First-principles data

We ran r²SCAN on tungsten in an interstitial position in AlGa$_{3}$P$_{4}$ [P$\bar{4}$3m, cubic] (an ordered alloy) (remark: the spin is unsure; a lower state may be missing) and found that its local moment on the W atom (charge +1, in its PAW sphere) is 0.66 μB.
We ran r²SCAN on O vacancy with added F near the amorphous SiO$_{2}$/amorphous InGaZnO$_{4}$ interface (0.1 Å into the amorphous SiO2 from interface 2) (remark: one site in one model; not checked against measurements) and found that its binding energy (positive if bound) relative to a free F atom (charge +1 before and after) is 6.99 eV, its binding energy (positive if bound) relative to a free F atom (charge 0 before and after) is 5.09 eV and its binding energy (positive if bound) relative to a free F atom (Fermi level at the CBM of amorphous InGaZnO4) is 5.94 eV.
When P63mc GaN containing 1.2×10²¹ cm⁻³ of Mn_Ga substitutional defects (2.78% of Ga sites) (periodic array of neutral dopants, at the undoped r2SCAN lattice, site symmetry 3m, no spin-orbit coupling) is calculated with HSE06 on r2SCAN geometries (remark: not checked against measurements), the magnetic moment per dopant is 4 μB, the magnetic moment on Mn is 3.91 μB and the magnetic moment on Mn's neighbors is -0.20 μB.
When the band of the antisymmetric N-C stretch of CH3 bonded to N (mixed with the rock of CH3 bonded to N; the lower in wavenumber of 2 such; one mode per cell) at the reacting site after the step O-H* + HfCp(NMe2)3 → O-Hf(NMe2)3* + CpH on (101)-oriented alpha-cristobalite SiO$_{2}$ with 4.9 Q3 Si-OH surface sites per nm² (1.6 nm² cell) is calculated with GGA-PBEsol (remark: such values missed their lab check in r2SCAN+rVV10; the product may have lower forms), the harmonic wavenumber is 1116 cm-1.
When a near-interfacial N-DB (backed by 2 Si, Cl added) in the Si$_{4}$O$_{5}$N$_{2}$/Si(001) stack (4.5 Å into the amorphous Si4O5N2 from interface 2) is calculated with r²SCAN (remark: one site in one model; the site was built around H, so may be tight; a lower structure may be missing; not checked against measurements), the binding energy (positive if bound) relative to a free Cl atom (Fermi level at the VBM of Si) is 1.83 eV, the binding energy (positive if bound) relative to a free Cl atom (Fermi level at mid-gap of Si) is 1.45 eV and the binding energy (positive if bound) relative to a free Cl atom (Fermi level at the CBM of Si) is 1.07 eV.
We ran r2SCAN+rVV10 on the reaction N-H* + Hf(NEtMe)4 → N-Hf(NEtMe)3* + HNEtMe (first ligand exchange) on TiN(111), with a full layer of NH in the places of the next N (0.93 nm² cell) (remark: this method missed its lab check on barriers; crowded by its periodic images; includes a rearrangement after desorption) and found that its overall barrier (largest rise from any state to a later one, desorption included) is 1.13 eV.
We ran rev-vdW-DF2//r2SCAN+rVV10 on the ligand transfer F* + Si(CH3)4 → CH3* + SiF(CH3)3, which hands CH3 to a top Sc atom (originally bonded to 6 F) on sixfold-coordinated site on ScF$_{3}$(100) (1.62 nm² cell) (remark: not checked against measurements) and found that its adsorption energy before reaction (negative if bound) is -0.71 eV, its reaction energy (from the separated reactants to the separated products) is 1.24 eV, its reaction energy (from the separated reactants to the adsorbed products, before desorption) is 0.57 eV, its desorption energy of the gaseous product is 0.67 eV and its reaction energy (from the separated reactants to the separated products, in the surface's lowest form found) is 1.04 eV.
When Cu(P(CH3)3)Cp adsorbed on Cu(111) is calculated with optB88-vdW//rev-vdW-DF2 (remark: the same calculation in rev-vdW-DF2 missed its lab check), the formation energy (against Cu(P(CH3)3)Cp(g)) is -1.86 eV.
When perovskite BaTiO3 with 4 Sr for Ba and 4 Zr for Ti in 8 formula units (one quasi-random cell, stress-free, space group P1, pseudocubic axes a ≤ b ≤ c) is calculated with PBEsol on r2SCAN+rVV10 geometries (remark: not checked against measurements), the mean Born effective charge of Ba along a is 2.69 e, the mean Born effective charge of Ba along b is 2.73 e, the mean Born effective charge of Ba along c is 2.77 e, the mean Born effective charge of Sr along a is 2.56 e, the mean Born effective charge of Sr along b is 2.62 e and the mean Born effective charge of Sr along c is 2.56 e.
When an O atom (neighbours Ga at 1.80 Å (which has 4 O), Ga at 1.89 Å (5 O), In at 2.13 Å (6 O); 3.46 Å from the defect) at an O vacancy holding one H (charge +1; as H on metal; the missing O was bonded to 1 In, 2 Ga and 1 Zn; nearest metals Ga at 1.8 Å, Zn at 1.8 Å, In at 2.2 Å, Ga at 2.9 Å and In at 3.7 Å) in amorphous InGaZnO_x (In/Ga/Zn molar ratio 2/1/1) is calculated with r2SCAN ΔSCF (remark: not checked against measurements; a learned potential made the glass; without the cell's charged background, about 0.2 eV higher per unit of positive charge), the core-level O 1s binding-energy shift (relative to its element's mean in the defect-free film) is -0.28 eV.
We ran r2SCAN+rVV10 on rev-vdW-DF2 geometries on an ordered monolayer of the phosphonic acid C8H19O3P (R-PO(OH)2 → RPO3H* + H*, R = octyl, H* on a surface anion) on clean MgO(100) surface (3.25 molecules per nm², 2 per cell) (remark: this kind of calculation missed its lab check; such changes were mostly too negative) and found that its change in work function on coating (the step in the vacuum level, with no band bending) is 1.08 eV.
When the transition state of the gas-phase ligand exchange Mo(CH2CHCH2)Cp(CO)2 + GeH4 → MoHCp(CO)2 + GeH3CH2CHCH2 (singlet path, step 2 of 2) is calculated with ωB97X-D3(BJ), the magnitude of the imaginary frequency is 220 cm-1, the Mo-Ge distance (additional bond between the two reactants) is 2.86 Å, the Mo-Ge Mayer bond order (additional bond between the two reactants) is 0.34 and the total Hirshfeld charge on the first reactant's atoms is 0.08 e.
We ran LAK on r2SCAN geometries on an In atom (bonded to 5 O; 3.14 Å from the defect) at an O vacancy with one H 2.1 Å away (charge -1; as H on metal; the missing O was bonded to 2 Ga and 1 Zn; the metals nearest to the vacant site are Ga at 1.4 Å, Ga at 1.4 Å, Zn at 1.9 Å, Ga at 3.8 Å and In at 3.8 Å) in low-density a-InGaZnO$_{4}$ (ρ = 5.24 g/cm³) (remark: such values missed their lab check, which had only other elements; a learned potential made the glass; metals trap two of the electrons, and in HSE06 such forms are almost never as stable as charge +1) and found that its quadrupole coupling C_Q of ¹¹⁵In is 167 MHz.
We ran HISS on a substitutional copper impurity at the yttrium site in cubic O$_{3}$Y$_{2}$ [Ia$\bar{3}$, cubic] (on the Y site with 6 O neighbours at a mean 2.28 Å, net spin 1 μB at charge -1 and 0 μB at charge -2) (remark: it has rearranged away from the named sites; the host also self-traps holes; from an extrapolated curve; such barriers missed their lab check, and real ones can be far lower) and found that its classical capture barrier from the configuration-coordinate curves (hole capture at charge -2) is 1.40 eV.
We ran r2SCAN-D4/SMD//B3LYP-D4 on water-induced Si–O bond scission of Si(OH)$_{2}$F-OH in aqueous medium (3 further explicit waters, in pure water, associative path) (remark: this method missed its lab check; the change with temperature is unreliable) and found that its log10 of the Eyring rate per bond in s⁻¹ (80 °C, in pure water) is 4.8 and its log10 of the Eyring rate per bond in s⁻¹ (160 °C, in pure water) is 4.4.
When a free-standing 0.63 nm diameter [0001] nanowire of Al3Ir [P63/mmc] (16 atoms per repeat, as Al12Ir4) is calculated with PBEsol + non-self-consistent spin-orbit coupling on rescaled r2SCAN geometries (remark: partly reconstructed from the ideal cut), the density of states at the Fermi level is 0.462 states/(eV atom).
When the dissociation of CHCCHC* into CCHCC* and H* on the Si-terminated HfSi(210) surface (lattice parameters b < c < a) is calculated with optB88-vdW//rev-vdW-DF2 (remark: the same calculation in rev-vdW-DF2 missed its lab check), the activation barrier from the adsorbed reactant is 1.18 eV.
When the gas-phase reaction between Al(CH$_{3}$)$_{2}$Cl and atomic O yielding Al(CH$_{2}$)(CH$_{3}$)Cl and OH by abstraction is calculated with ωB97X-D3(BJ), the C-H distance (reacting bond in the first reactant) is 1.10 Å, the C-H Mayer bond order (reacting bond in the first reactant) is 0.93, the Hirshfeld charge on the Al in the first reactant is 0.58 e and the Hirshfeld charge on the C at the reaction site in the first reactant is -0.31 e.
We ran ωB97X-D3(BJ) on gaseous MgCp2(OH2)⁻ (doublet, rearranged, anion of: aquabis(cyclopentadienyl)magnesium) (remark: more diffuse functions might bind the anion more) and found that its shortest Mg-C distance is 2.315 Å and its Mg-O distance is 2.008 Å.
We ran HISS on threefold-coordinated Si (three Si neighbours) with added OH, close to the interface of HfSiO$_{4}$ on Si(001) (0.6 Å into the Si from interface 2, the lower (001) face of Si against HfSiO4) (remark: one site in one model; the site was built around H, so may be tight; a lower structure may be missing; its depth differs with its charge; not checked against measurements) and found that its passivation reaction energy (negative if exothermic) exchanging atoms with O2 molecules and H2 molecules (Fermi level at mid-gap of Si) is -4.56 eV and its passivation reaction energy (negative if exothermic) from H2O, releasing 1/2 H2 (Fermi level at mid-gap of Si) is -1.80 eV.
We ran CCSD(T)//ωB97X-D3(BJ) on gaseous SbH2(OtBu) (name: (tert-butoxo)dihydridoantimony) (remark: not checked against measurements; the ion is at best metastable) and found that its adiabatic ionization energy is 8.65 eV.
When the gas-phase proton-transfer reaction NbClF$_{4}$ + HCl → NbCl$_{2}$F$_{3}$ + HF is calculated with transition-state theory with Eckart tunneling on ωB97M-V//ωB97X-D3(BJ) (remark: this method missed its lab check on rates), the log10 of the reaction probability per collision (100 °C, high-pressure limit) is -8.5, the log10 of the reaction probability per collision (200 °C, high-pressure limit) is -7.6, the log10 of the reaction probability per collision (300 °C, high-pressure limit) is -7.0 and the log10 of the reaction probability per collision (400 °C, high-pressure limit) is -6.5.
When an O atom (bonded to 3 Ga; 3.85 Å from the defect) at interstitial H (charge +1; as a hydroxyl; nearest metals Ga at 2.3 Å, Ga at 2.6 Å, Ga at 2.7 Å, Ga at 2.7 Å and Ga at 2.9 Å) in amorphous Ga$_{2}$O$_{3}$ (a-Ga$_{2}$O$_{3}$) is calculated with r²SCAN (remark: not checked against measurements; a learned potential made the glass; without the cell's charged background, about 0.2 eV higher per unit of positive charge; with the core hole its sign may differ), the initial-state O 1s binding-energy shift (relative to its element's mean in the defect-free film) is -0.02 eV and the initial-state O 1s binding-energy shift (relative to the same atom without the defect) is 0.04 eV.
When SiH4 adsorbed on Ir(211) precovered with 12.8 F per nm² (1.09 nm² cell) is calculated with r2SCAN+rVV10//rev-vdW-DF2 (remark: the same calculation in rev-vdW-DF2 missed its lab check on clean surfaces; the layer rearranges into a higher form than its reference, and a lower one may exist; a pose with a barely broken bond is lower; an adsorbed state may be short-lived; it may split as it lands), the adsorption energy (negative if bound) is -1.55 eV.
When the gas-phase dissociative electron attachment e⁻ + P(NEt2)2(OH) → P(NEt2)(OH) + NEt2⁻ is calculated with B2GP-PLYP-D3(BJ)//ωB97X-D3(BJ) (remark: not checked against measurements), the thermochemical threshold energy at 0 K is 2.33 eV.
When Au on Al's site at the Al core of the 90° Shockley partial in AlSb [F$\bar{4}$3m, cubic] (Burgers vector 1/6⟨112⟩, line along ⟨110⟩, glide plane (111), core structure: glide set, with the double-period reconstruction, one defect per 17.5 Å of line) is calculated with r²SCAN, the distance from Au to its nearest atom (at the core, charge 0) is 2.51 Å, the Löwdin charge of Au (at the core, charge 0) is 0.56 e, the distance of its best site from the core's centre (charge 0) is 3.1 Å and the excess Voronoi volume of its best site in the clean core (charge 0) is 1.4 %.
When a substitutional palladium impurity at the aluminum site in CuAu-ordered AlAs$_{2}$Ga [P$\bar{4}$m2, tetragonal] (an ordered alloy) is calculated with DD-RSH-CAM, the distance from the Pd atom to its nearest neighbour, As (charge +1) is 2.40 Å, the displacement of the Pd atom from the lattice site (charge +1) is 0.22 Å, the distance from the Pd atom to its nearest neighbour, As (charge -1) is 2.44 Å, the displacement of the Pd atom from the lattice site (charge -1) is 0.14 Å, the distance from the Pd atom to its nearest neighbour, As (charge -2) is 2.43 Å and the displacement of the Pd atom from the lattice site (charge -2) is 0.05 Å.
We ran HSE06 ΔSCF on r2SCAN+rVV10 geometries on a C atom (bonded to 3 H and C) of intact adsorbed HexSH on hydroxylated anatase TiO$_{2}$(001) at a terminal OH coverage of 4.7 nm⁻² (coverage 0.78 per nm²) (remark: its lab check passed, but had no case like this; the real surface's full reconstruction is left out) and found that its core-level C 1s binding energy (from the vacuum level of the adsorbate-free surface, calibrated to one measured line) is 289.83 eV.
We ran r²SCAN on an O atom (bonded to 4 Zn; 3.18 Å from the defect) at an O vacancy (charge 0; the missing O was bonded to 4 Zn; nearest metals Zn at 1.6 Å, Zn at 1.7 Å, Zn at 1.8 Å, Zn at 2.0 Å and Zn at 3.4 Å) in amorphous In-Zn oxide (In:Zn = 1:5) (remark: not checked against measurements; a learned potential made the glass; with the core hole its sign may differ) and found that its initial-state O 1s binding-energy shift (relative to its element's mean in the defect-free film) is -0.53 eV and its initial-state O 1s binding-energy shift (relative to the same atom without the defect) is -0.11 eV.
When the band of the antisymmetric stretch of H bonded to Ru and Si (one mode per cell) at the reacting site after the step Si-H* + Ru(EtCp)(dmpd) → Si-Ru(EtCp)* + Hdmpd (dmpd = 2,4-dimethylpentadienyl) on H/Si(100)-(2×1) at 1 ML coverage (one H on each dimerized Si) (1.2 nm² cell) is calculated with r2SCAN+rVV10 (remark: the product may have lower forms), the share of the named motion in the band is 69 %.
We ran r²SCAN on hydrogen in an interstitial position paired with a substitutional sulfur impurity at the arsenic site in zinc-blende AsGa [F$\bar{4}$3m, cubic] (net spin 0 μB at charge +2 and 1 μB at charge +1, in a metastable form at charge +1) (remark: one charge is never the lowest (negative U); the pair isn't bound at some charges; from an extrapolated curve; such values missed their lab check) and found that its relaxation energy (charge +1, from the geometry of charge +2) is 0.30 eV and its Huang Rhys factor (charge +1, from the geometry of charge +2) is 17.
When initially bare NiAl(110), after adsorbing 17.3 F per nm² (0.92 nm² cell) is calculated with r2SCAN+rVV10 (remark: a rebuilt layer, which a real surface needn't reach), the number of broken back bonds in the cell is 45.